{"compound": "C2 Ni1 Pr1", "space_group": "Amm2", "method": "PBEsol+DMFT", "maximum long-time d-shell magnetic moment in the paramagnetic phase [μB]": 0.029, "highest instantaneous on-site magnetic moment of the d electrons [μB]": 1.064, "m*/m_band": 1.066}
{"compound": "L12 ZrRh3", "system": "biaxially strained by +1.2% in the (111) plane", "method": "PBEsol+DMFT", "maximum long-time d-shell magnetic moment in the paramagnetic phase [μB]": 0.072, "highest instantaneous on-site magnetic moment of the d electrons [μB]": 1.252, "m*/m_band": 1.120}
{"compound": "Hf3Ru2Cu", "space_group": "P4/mmm", "method": "PBEsol+DMFT", "maximum long-time d-shell magnetic moment in the paramagnetic phase [μB]": 0.000, "highest instantaneous on-site magnetic moment of the d electrons [μB]": 1.460, "m*/m_band": 1.023}
{"compound": "Co2 Fe3 Mn1 Ni2", "space_group": "C222", "method": "PBEsol+DMFT", "maximum long-time d-shell magnetic moment in the paramagnetic phase [μB]": 1.999, "highest instantaneous on-site magnetic moment of the d electrons [μB]": 2.743, "m*/m_band": 3.015}